Calculated properties

Formula; Symmetry; Functional; Electron effective mass [electron masses]
trigonal MgGeN2; #156; SCAN; 0.14